Computed values

Pb2PdSe(0001) in R-3m, rhombohedral was studied in r2SCAN+rVV10, where its γ_surf equals 0.47 J/m².
BiZnMg(0001) in P-3m1, trigonal was studied in r2SCAN+rVV10, where its γ_surf equals 0.43 J/m².